Computed values

When a single hafnium adatom on a bare AlN(10-10) surface is calculated with GGA-PBEsol (remark: the same calculation in r2SCAN+rVV10 missed its lab check on metal adatoms; the adatom is metastable, as it's lower once it enters or rearranges the surface), the adatom adsorption energy, E_ads = E(slab+atom) − E(slab) − E(atom) is -5.270 eV.
When a single Ag adatom on bare monoclinic HfO2(-111) is calculated with HSE06+D3(BJ)//r2SCAN+rVV10 (remark: the same calculation in r2SCAN+rVV10 missed its lab check on metal adatoms), the adatom adsorption energy, E_ads = E(slab+atom) − E(slab) − E(atom) is -0.812 eV.
When an isolated Ag adatom on Cu(111) under 3% biaxial compressive strain is calculated with RPBE (remark: the same calculation in r2SCAN+rVV10 missed its lab check on metal adatoms), the adatom adsorption energy, E_ads = E(slab+atom) − E(slab) − E(atom) is -1.773 eV.
When F₁ on bare wurtzite ZnO(10-10) is calculated with GGA-PBEsol (remark: not checked against measurements), the adatom adsorption energy, E_ads = E(slab+atom) − E(slab) − E(atom) is -3.081 eV.
When a single gold adatom on a bare InP(110) surface is calculated with rev-vdW-DF2 (remark: the same calculation in r2SCAN+rVV10 missed its lab check on metal adatoms), the adatom adsorption energy, E_ads = E(slab+atom) − E(slab) − E(atom) is -2.367 eV.
We ran RPBE on a single boron adatom on a bare RuAl(110) surface (remark: not checked against measurements) and found that its adatom adsorption energy, E_ads = E(slab+atom) − E(slab) − E(atom) is -6.003 eV.
When a single Ti adatom on monolayer h-BN under 1.5% of biaxial tension is calculated with r2SCAN+rVV10 (remark: this method missed its lab check on metal adatoms), the adatom adsorption energy, E_ads = E(slab+atom) − E(slab) − E(atom) is -0.904 eV.
When one adsorbed Cu atom on an Au(100) substrate is calculated with r2SCAN+rVV10 (remark: this method missed its lab check on metal adatoms), the adatom adsorption energy, E_ads = E(slab+atom) − E(slab) − E(atom) is -3.642 eV.
When a single phosphorus adatom on a bare InAs(110) surface is calculated with GGA-PBEsol (remark: not checked against measurements; the adatom is metastable, as it's lower once it enters or rearranges the surface), the adatom adsorption energy, E_ads = E(slab+atom) − E(slab) − E(atom) is -2.542 eV.
We ran GGA-PBEsol on one adsorbed Nb atom on an Zr(0001) substrate (remark: the same calculation in r2SCAN+rVV10 missed its lab check on metal adatoms) and found that its adatom adsorption energy, E_ads = E(slab+atom) − E(slab) − E(atom) is -5.671 eV.
We ran rev-vdW-DF2 on a single Pd adatom on bare TaC(100) (remark: the same calculation in r2SCAN+rVV10 missed its lab check on metal adatoms) and found that its adatom adsorption energy, E_ads = E(slab+atom) − E(slab) − E(atom) is -3.450 eV.
When a single Co adatom on a coherently strained Rh bilayer on a substrate of Ru(0001) is calculated with r2SCAN+rVV10 (remark: this method missed its lab check on metal adatoms; the program warned about an electronic state; the slab's magnetism may be an artefact; the added element's arrangement is assumed), the adatom adsorption energy, E_ads = E(slab+atom) − E(slab) − E(atom) is -3.994 eV.
When a single S atom adsorbed on monolayer 1T-ZrS2 is calculated with rev-vdW-DF2 (remark: not checked against measurements), the adatom adsorption energy, E_ads = E(slab+atom) − E(slab) − E(atom) is -2.481 eV.
When a single O adatom on Mg(0001) is calculated with r2SCAN+rVV10 (remark: not checked against measurements), the adatom adsorption energy, E_ads = E(slab+atom) − E(slab) − E(atom) is -7.482 eV.
When one adsorbed Mn atom on an Pt(100) substrate is calculated with GGA-PBEsol (remark: the same calculation in r2SCAN+rVV10 missed its lab check on metal adatoms), the adatom adsorption energy, E_ads = E(slab+atom) − E(slab) − E(atom) is -5.209 eV.
When a single Mn adatom on unpassivated W-terminated WC(0001) is calculated with RPBE (remark: the same calculation in r2SCAN+rVV10 missed its lab check on metal adatoms; functionals disagree on its spin), the adatom adsorption energy, E_ads = E(slab+atom) − E(slab) − E(atom) is -2.555 eV.
We ran RPBE on a single hydrogen adatom on a bare TiC(100) surface (remark: not checked against measurements) and found that its adatom adsorption energy, E_ads = E(slab+atom) − E(slab) − E(atom) is -2.618 eV.
When an isolated Co adatom on a pseudomorphic Ru monolayer on Ir(111) is calculated with GGA-PBEsol (remark: the same calculation in r2SCAN+rVV10 missed its lab check on metal adatoms; the added element's arrangement is assumed), the adatom adsorption energy, E_ads = E(slab+atom) − E(slab) − E(atom) is -5.090 eV.
We ran GGA-PBEsol on a single W adatom on two layers of pseudomorphic Ti on Ta(110) (remark: the same calculation in r2SCAN+rVV10 missed its lab check on metal adatoms; the added element's arrangement is assumed) and found that its adatom adsorption energy, E_ads = E(slab+atom) − E(slab) − E(atom) is -6.664 eV.
We ran RPBE on a single Pt adatom on Al(110) (remark: the same calculation in r2SCAN+rVV10 missed its lab check on metal adatoms; the adatom is metastable, as it's lower once it enters or rearranges the surface) and found that its adatom adsorption energy, E_ads = E(slab+atom) − E(slab) − E(atom) is -6.722 eV.
When a single Sb adatom on bare β-Mo2N(001) is calculated with rev-vdW-DF2 (remark: not checked against measurements), the adatom adsorption energy, E_ads = E(slab+atom) − E(slab) − E(atom) is -4.675 eV.
When one Sb adatom on Si(111):F (one F on each surface Si) is calculated with r2SCAN+rVV10 (remark: not checked against measurements; the adatom is metastable, as it's lower once it enters or rearranges the surface; an idealized termination), the adatom adsorption energy, E_ads = E(slab+atom) − E(slab) − E(atom) is -0.118 eV.
When a single Cu atom adsorbed on monolayer 1T-HfSe2 is calculated with HSE06+D3(BJ)//r2SCAN+rVV10 (remark: the same calculation in r2SCAN+rVV10 missed its lab check on metal adatoms; the program warned about an electronic state; may depend on the cell and k-mesh), the adatom adsorption energy, E_ads = E(slab+atom) − E(slab) − E(atom) is -2.490 eV.
When an isolated W adatom on W(110) with 0.25 ML of Ir substituted into the surface layer is calculated with RPBE (remark: the same calculation in r2SCAN+rVV10 missed its lab check on metal adatoms; the added element's arrangement is assumed), the adatom adsorption energy, E_ads = E(slab+atom) − E(slab) − E(atom) is -6.557 eV.